First-principles data

[optB88-vdW//rev-vdW-DF2] reaction Ir(cyclo[CCH2CH2CHCHCH2CH2CH])(Cp)* → Ir(Cp)* + cyclo[CCH2CH2CHCHCH2CH2CH]* on Ir(111) (remark: this method puts whole depositions too far uphill): reaction energy (each species adsorbed separately) = 0.16 eV
[rev-vdW-DF2] CH3CH2OH + O → CH3CH2O + OH reaction with all species adsorbed on Mo(110) (remark: not checked against measurements): reaction energy (each species adsorbed separately) = -0.49 eV
[rev-vdW-DF2//r²SCAN+rVV10] amorphous SiO2 with 4.1 Si-CH3 per nm², reaction MoOCl4 → MoOCl3* + Cl* (opening one of the surface's Si-O bonds), 1.45 nm² cell (remark: not checked against measurements; may include the release of crowding strain; one patch of a glass that a learned potential made; the slab may have a lower form): reaction energy (from the separated reactants to the adsorbed products) = 0.49 eV
[RPBE//rev-vdW-DF2] SiI3CH3* → SiI2CH3* + I* on the Si-terminated TaSi2(10-12) surface (remark: not checked against measurements; the surface itself rearranges): reaction energy (each species adsorbed separately) = -0.99 eV
[r²SCAN+rVV10//rev-vdW-DF2] reaction MoF* + H* → Mo* + HF* on Mo/N-terminated β-Mo2N(001) (remark: this method puts whole depositions too far uphill): reaction energy (each species adsorbed separately) = 2.29 eV
[RPBE//rev-vdW-DF2] CH3CHC(C)O + O → CH2CHC(C)O + OH reaction with all species adsorbed on Ru(10-15) (remark: not checked against measurements): reaction energy (each species adsorbed separately) = 0.25 eV
[optB88-vdW//r²SCAN+rVV10] clean TiN(100) surface, reaction Ru(EtCp)2 → Ru(EtCp)* + EtCp* (Ru(EtCp)2 = bis(ethylcyclopentadienyl)ruthenium), supercell area of 1.16 nm² (remark: not checked against measurements): reaction energy (from the separated reactants to the adsorbed products) = -1.95 eV
[rev-vdW-DF2] Al(C2H5)2Cl* dissociation into Al(C2H5)Cl* and C2H5* on the Al/Rh-terminated RhAl(110) surface (remark: this method puts whole depositions too far uphill): reaction energy (each species adsorbed separately) = -0.12 eV
[rev-vdW-DF2//r²SCAN+rVV10] Cu(111) (clean surface), reaction SiH3(NSi2H6) → SiH3* + NSi2H6*, supercell area of 0.88 nm² (remark: not checked against measurements): reaction energy (from the separated reactants to the adsorbed products) = -0.28 eV
[RPBE//rev-vdW-DF2] reaction Ni(cyclo[CCHCHCHCH])(Cp)* → Ni(Cp)* + cyclo[CCHCHCHCH]* on Si-terminated NiSi2(111) (remark: this method puts whole depositions too far uphill): reaction energy (each species adsorbed separately) = -0.64 eV
[RPBE//r²SCAN+rVV10] (001)-(2×1) surface of Si, clean away from the reaction site, reaction GaCH3* → Ga* + CH3* (decomposition of an adsorbed fragment; the group's CH3 moves to a surface Si atom that is two bonds from its site) bridging the two atoms of one dimer (Si and Si), surface supercell of 2.36 nm² (remark: not checked against measurements; the initial surface has a lower form; the surface rearranged as it relaxed): reaction energy = -1.08 eV
[rev-vdW-DF2//r²SCAN+rVV10] a-HfO2 (6.7 OH/nm²), reaction O-H* + WCl5 → O-WCl4* + HCl, supercell area of 1.19 nm² (remark: not checked against measurements; one patch of a glass that a learned potential made; other bonds change too): reaction energy (from the separated reactants to the adsorbed products) = -1.80 eV, reaction energy (from the separated reactants to the separated products) = -1.37 eV, desorption energy of the gaseous product = 0.43 eV
[r²SCAN+rVV10//rev-vdW-DF2] the reaction Rh(cod)(Cp)* → Rh(cyclo[CCH2CH2CHCHCH2CH2CH])(Cp)* + H* on Rh(211), cod: 1,5-cyclooctadiene (remark: this method puts whole depositions too far uphill; the slab's lower magnetic state isn't used): reaction energy (each species adsorbed separately) = -1.69 eV
[r²SCAN+rVV10] AlN(10-10) fully covered by NH2 on the top Al sites and H on the top N sites, one per site, reaction N-H* + HfCl4 → N-HfCl3* + HCl (first ligand exchange), surface supercell of 0.93 nm² (remark: not checked against measurements; other bonds change too): reaction energy (from the separated reactants to the separated products) = -0.45 eV, reaction energy (from the separated reactants to the adsorbed products, before desorption) = -1.72 eV, desorption energy of the gaseous product = 1.27 eV
[HSE06-D3(BJ)//r²SCAN+rVV10] a-Si3N4 surface at coverages of 4.3 nm⁻² for F and 4.3 nm⁻² for NH, reaction Ru(tmm)(CO)3 → RuC7H6O3* (in which the surface's Si-N bond parts; Ru(tmm)(CO)3 = tricarbonyl(trimethylenemethane)ruthenium), supercell area of 1.16 nm² (remark: not checked against measurements; its edge-sharing tetrahedra may be unusually reactive; one patch of a glass that a learned potential made; the slab has a lower form): reaction energy (from the separated reactants to the adsorbed products) = -0.29 eV
[r²SCAN on r²SCAN+rVV10 geometries] amorphous Si-O-C network in which 9% of the atoms are C and none are H (model stoichiometry Si42C10O64), reaction Si-O + NH3 → Si-NH2 + H-O of one molecule with one Si-O bond, for one 1.67 Å Si–O bond chosen for its low-energy transition state, attacked Si coordinated by 4 O, leaving O by 2 Si, Si–O–Si angle 158° (remark: the same calculation in r2SCAN+rVV10 missed its lab check on reaction energies; the glass is a bond-switching model): reaction energy (from the free gas and the empty glass, negative if favourable) = -0.54 eV
[rev-vdW-DF2] reaction of TiF4* with H* to form TiF3* and HF* on Si-terminated C49-TiSi2(021) (cell with a < c < b) (remark: this method puts whole depositions too far uphill; the surface itself rearranges): reaction energy (each species adsorbed separately) = 0.57 eV